Calculated properties

compound, symmetry, system, method, remark, result
orthorhombic Ni5Si, "Pmmn, #59", -, PBEsol+DMFT, -, largest lasting moment of a d shell in the paramagnet 0.153 μB; largest instantaneous moment of a d shell 1.017 μB; mass enhancement of the quasiparticles 1.663
orthorhombic BeHgS2, "Pmn2_1, #31", -, HSE06, -, lattice constant a 3.714 Å; lattice constant b 7.698 Å; lattice constant c 5.367 Å; density 5.923 g/cm³; mean distance to the nearest neighbour 2.196 Å; shortest distance between two atoms 2.076 Å
tetragonal MgCu2O4, "I4_1/amd, #141", -, r2SCAN, -, lattice constant a 5.409 Å; lattice constant c 10.76 Å
monoclinic InGa6As6Sb, "Cm, #8", "neutral indium on the gallium site (In_Ga) (site 1 of 6), 42-atom cell, from the pure elements", r2SCAN, -, formation energy 0.51 eV
rhombohedral Sn4SbP2, "R-3m, #166", -, HSE06, -, density of states within about 0.2 eV of the Fermi level 0.290 states/eV per atom
tetragonal LaIrAl6, "P4/mmm, #123", "neutral iridium vacancy (V_Ir), 32-atom cell, from the pure elements", PBEsol, -, formation energy 3.35 eV
monoclinic Ga4TeSe2S, "Pm, #6", -, PET-OMAD-S+D3(BJ) (machine-learned potential), -, formation energy -0.48 eV per atom
GaAl4PAs4, Imm2, "(100) surface, 6.0 Å film", PBEsol, -, electron affinity 5.12 eV
Fe9Pt2Ni, P4/mmm, "neutral Fe-on-Pt antisite, 48-atom cell, from the pure elements", r2SCAN, doubtful: it includes the strain energy of another functional's geometry, formation energy 0.89 eV
B4PN3, Imm2, -, LDA, -, electron effective mass 0.45 electron masses
cubic PdNi4In, "F-43m, #216", "aluminum-for-indium substitution (Al_In), 1 in 4", HSE06, -, density of states within about 0.4 eV of the Fermi level 0.579 states/eV per atom
AgMnTiS4, Imma, "Zr substituting for Ti, 1 in 4", r2SCAN, doubtful: it includes the strain energy of another functional's geometry, substitution energy -0.78 eV
orthorhombic MgSn2O3, "Pmmn, #59", "2D form, 2 layers", HSE06+D3, -, ionization energy 4.78 eV
monoclinic In2GaP2As, "Cm, #8", "neutral phosphorus on the arsenic site (P_As), 36-atom cell, from the pure elements", HSE06, doubtful: it includes the strain energy of another functional's geometry, formation energy 0.03 eV
magnetoplumbite-type strontium hexaferrite, -, -, PBEsol, doubtful, density of states within about 0.4 eV of the Fermi level 0.711 states/eV per atom; spin polarisation near the Fermi level -70.40 %; largest spin moment on one atom 3.208 μB
In2GaBAs4, Pmm2, "neutral Ga-on-B antisite, 32-atom cell", HSE06, -, computed widest gap near the Fermi level 0.724 eV; computed gap between filled and empty levels 0.724 eV
cubic TaMn4Zn, "F-43m, #216", "neutral zinc on the tantalum site (Zn_Ta), 24-atom cell", BLYP, doubtful, density of states within about 0.4 eV of the Fermi level 1.284 states/eV per atom; net spin moment of the cell 4.58 μB; largest spin moment on one atom 0.594 μB
tetragonal Sc4FeZn3 (110), "P4/mmm, #123", 9.1 Å film, HSE06, doubtful: it includes the strain energy of another functional's geometry, surface energy 1.23 J/m²
BaCa2Au2, Cmc21, "neutral Ca-on-Ba antisite, 30-atom cell", r2SCAN, -, mean outward shift of the defect site's first shell of neighbours -0.046 Å; largest shift of a host atom 0.477 Å
monoclinic Ru2Co3Ni2 (010), "Cm, #8", 5.3 Å film, r2SCAN, doubtful, work function 4.61 eV
triclinic Ga4Al2As5Sb, "P1, #1", "neutral arsenic vacancy (V_As) (site 1 of 5), 24-atom cell, from the pure elements", rev-vdW-DF2, doubtful: it includes the strain energy of another functional's geometry, formation energy 2.35 eV
orthorhombic Zr5FePt2 (100), "Pbam, #55", 3.6 Å film, r2SCAN, -, surface energy 1.51 J/m²
trigonal Ti2TaRu6Al3, "P-3m1, #164", "neutral ruthenium vacancy (V_Ru) (next to 4 Al and 4 Ti), 36-atom cell", r2SCAN, -, mean outward shift of the defect site's first shell of neighbours 0.005 Å; largest shift of a host atom 0.031 Å
Zr2Si, I4/mcm, "Bi substituting for Si, 1 in 8", TM, doubtful: it includes the strain energy of another functional's geometry, substitution energy 1.84 eV
tetragonal V5Cr4Zn, "P4/mmm, #123", -, HISS, -, density of states within about 0.2 eV of the Fermi level 0.546 states/eV per atom
monoclinic Cu4In3Sn3BiSb, "Pm, #6", -, MACE-MPA-0 (machine-learned potential), -, energy of mixing from Cu4In3Sn3Sb2 and Cu4In3Sn3Bi2 in the R3m structure -0.156 meV/atom
Ta7Cr6, R-3m, "(10-11) surface, 12.6 Å film", HSEsol, doubtful: it includes the strain energy of another functional's geometry, surface energy 3.44 J/m²
monoclinic Pb6S5, "C2/m, #12", -, PBEsol, -, volume 26.7 Å³ per atom
orthorhombic Ga3AlPAs3, "Pmm2, #25", -, HSE06, -, computed band gap 1.91 eV
monoclinic Rb2NiAs2, "C2/c, #15", -, HSE12, -, computed widest gap near the Fermi level 1.921 eV; computed gap between filled and empty levels 1.921 eV
tetragonal BaPdRhGe2, "I-4m2, #119", "neutral rhodium vacancy (V_Rh), 25-atom cell, from the pure elements", r2SCAN, -, formation energy 1.67 eV
orthorhombic BaGd2CoO5, "Immm, #71", "manganese-for-cobalt substitution (Mn_Co), 1 in 4", r2SCAN, -, density of states within about 0.4 eV of the Fermi level 0.109 states/eV per atom; spin polarisation near the Fermi level -63.44 %; net spin moment of the cell 68 μB; largest spin moment on one atom 6.915 μB